{"formula": "Fe3Co5", "sg": "R-3m", "case": "neutral boron interstitial defect (B_i), 32 atoms/cell", "xc": "WC", "N(E) within ~0.4 eV of EF [states/eV per atom]": 0.966, "spin polarisation of the electronic states near the Fermi level [%]": -66.17, "net spin magnetization integrated over the cell [μ_B]": 65.75, "highest spin moment of any atom [μ_B]": 2.763}
{"formula": "Ta2MoWSe8", "sg": "Pm", "xc": "HSE06+D3(BJ)", "N(E) within ~0.4 eV of EF [states/eV per atom]": 0.278}
{"formula": "Y4Cu3AgSe8", "sg": "P3m1", "xc": "HSE", "mass per unit volume [g cm⁻³]": 5.533, "mean nearest-neighbor separation [Å]": 2.561, "a [Å]": 8.250, "cell parameter along the c axis [Å]": 6.547, "average distance from Cu to its 4 nearest neighbors [Å]": 2.489, "average distance from Ag to its 4 nearest neighbors [Å]": 2.640}
{"formula": "AgGa6", "sg": "P4/mmm", "case": "tin incorporated on the gallium sublattice (Sn_Ga) (12-fold site), 1 of 24 replaced", "xc": "HSE", "N(E) within ~0.4 eV of EF [states/eV per atom]": 0.334}
{"formula": "ZrB2", "case": "(10-11) film, about 13 Å thick", "xc": "GGA-PBEsol", "a [Å]": 3.155, "b-axis length [Å]": 8.890, "mean nearest-neighbor separation [Å]": 2.021, "thickness d from the bottommost to the topmost atom [Å]": 11.21}
{"formula": "K2ScTlCl6", "sg": "R3", "case": "strontium incorporated on the potassium sublattice (Sr_K) (site 1 of 2), 1 of 8 replaced", "xc": "GGA-PBEsol", "ΔE_sub [eV]": -0.2}
{"formula": "Sr4Cu3Ga", "sg": "Pmm2", "case": "neutral vacant strontium site (Va_Sr) (next to 6 Cu, 1 Ga and 6 Sr), 32-atom supercell, referenced to the pure elements", "xc": "r²SCAN+SOC", "remark": "doubtful: it includes the strain energy of another functional's geometry", "energy of formation [eV]": 1.6}
{"formula": "hexagonal magnesium boron nitride", "case": "palladium incorporated on the magnesium sublattice (Pd_Mg) (3-fold site), 1 of 24 replaced", "xc": "PET-OMat-S (machine-learned potential)", "ΔE_sub [eV]": 3.5}
{"formula": "YInAl2N4", "sg": "I-4", "case": "neutral H interstitial, 40-atom cell, from the pure elements", "xc": "HSE", "remark": "doubtful: it includes the strain energy of another functional's geometry", "energy of formation [eV]": 1.6}
{"formula": "SnO", "sg": "Pca21", "xc": "HSE", "electron band mass [mₑ]": 0.47}
{"formula": "HfV8Mo3", "sg": "P3m1", "case": "neutral vacant molybdenum site (Va_Mo) (next to 4 Mo and 12 V), 36 atoms/cell", "xc": "GGA-PBEsol", "N(E) within ~0.4 eV of EF [states/eV per atom]": 1.069}
{"formula": "YCuO3", "sg": "Pbcm", "case": "(010) face, 6.1 Å thick film", "xc": "SCAN+rVV10", "remark": "doubtful: it includes the strain energy of another functional's geometry", "surface energy σ [J/m²]": 1.3}
{"formula": "In2ZrI6", "sg": "R-3", "case": "two-dimensional (2D) nanosheet, 3 monolayers", "xc": "r²SCAN+rVV10", "energy of cleavage [J/m²]": 0.2}
{"formula": "SrCa5Se6", "sg": "C2/m", "xc": "HSE", "calculated direct gap Eg,dir [eV]": 3.690}
{"formula": "Ag6ZnSn2", "sg": "Immm", "case": "(110) surface, 8.5 Å film", "xc": "r²SCAN", "mean nearest-neighbor separation [Å]": 2.697, "slab thickness between the outermost nuclei [Å]": 6.514, "closest atom–atom distance [Å]": 2.638}
{"formula": "BaNi2Si", "case": "(100)-oriented slab, ~10 Å thick, outermost Ba replaced by Sr", "xc": "optPBE-vdW", "N(E) within ~0.2 eV of EF [states/eV per atom]": 0.560}
{"formula": "FrK2F3", "sg": "P-3m1", "xc": "GGA-PBEsol", "ε∞ (isotropic average)": 2.303, "directionally averaged long-wavelength refractive index": 1.518}
{"formula": "Hf2MoGa5", "sg": "I4/mmm", "xc": "HSE", "N(E) within ~0.4 eV of EF [states/eV per atom]": 0.395}
{"formula": "Ba6Mg2In", "sg": "Fmmm", "case": "(110) face, 11.2 Å thick film", "xc": "r²SCAN+SOC", "E_vac − EF [eV]": 2.4}
{"formula": "Ca3Mg3Pd5AuGa6", "sg": "C2/m", "case": "near configuration", "xc": "HSE", "N(E) within ~0.4 eV of EF [states/eV per atom]": 0.337}
{"formula": "MgCeSn2", "sg": "I-42m", "xc": "GGA-PBEsol", "calculated band gap Eg [eV]": 0.0}
{"formula": "HfPdSb", "sg": "Pnma", "case": "(010) face, 8.7 Å thick film", "xc": "GGA-PBEsol", "E_vac − EF [eV]": 4.2}
{"formula": "Pd2Au3In3", "sg": "P31m", "case": "neutral Pd-on-In antisite, 24-atom cell", "xc": "mBEEF", "N(E) within ~0.4 eV of EF [states/eV per atom]": 0.311}
{"formula": "Sn2Ge3SeTe4", "sg": "R3m", "case": "(11-20) face, 6.4 Å thick film", "xc": "rev-vdW-DF2", "remark": "doubtful: it includes the strain energy of another functional's geometry", "surface energy σ [J/m²]": 0.5}
{"formula": "SrMgPd2Ga", "sg": "I-4m2", "case": "(100) surface, 8.4 Å film", "xc": "HSE", "remark": "doubtful", "N(E) within ~0.2 eV of EF [states/eV per atom]": 0.438}
{"formula": "LaOH", "sg": "R-3m", "case": "nitrogen incorporated on the oxygen sublattice (N_O), 1 of 8 replaced", "xc": "r²SCAN", "net spin magnetization integrated over the cell [μ_B]": 1, "highest spin moment of any atom [μ_B]": 0.711}
{"formula": "La3Ni4Ga2", "sg": "C2/m", "xc": "HSE", "calculated band gap Eg [eV]": 0.0}
{"formula": "Ba6Ag5Ga", "sg": "C2/m", "case": "indium incorporated on the silver sublattice (In_Ag) (site 3 of 3), 1 of 10 replaced", "xc": "BEEF-vdW", "remark": "doubtful: it includes the strain energy of another functional's geometry", "ΔE_sub [eV]": -0.2}
{"formula": "YCo4Ni8", "sg": "C2/m", "case": "neutral vacant nickel site (Va_Ni) (10-fold site), 26 atoms/cell", "xc": "HSE", "N(E) within ~0.4 eV of EF [states/eV per atom]": 0.247, "spin polarisation of the electronic states near the Fermi level [%]": -1.72, "net spin magnetization integrated over the cell [μ_B]": 26.2, "highest spin moment of any atom [μ_B]": 2.178}
{"formula": "LaScO2S", "sg": "Cmcm", "xc": "SevenNet-0 (machine-learned potential)", "mean atomic volume [Å3/atom]": 17}
{"formula": "PdNiF6", "sg": "R-3", "case": "(11-20) face, 7.4 Å thick film", "xc": "HISS", "magnetization M [μ_B/atom]": 0.2}
{"formula": "ordered Mo0.5W1.5O3", "sg": "R3", "xc": "HSE", "remark": "doubtful: it includes the strain energy of another functional's geometry", "heat of formation [eV atom⁻¹]": -1.6}